Simulation summary

Calculations on Pb<sub>2</sub>Cd<sub>2</sub>SnSe<sub>5</sub> (space group R3m, No. 160) with TPSS (remark: doubtful: it includes the strain energy of another functional's geometry) yield an energy of formation of -0.53 eV/atom.